DFT results

[r2SCAN] BiPbMg3 (#156): energy of formation = -0.1 eV per atom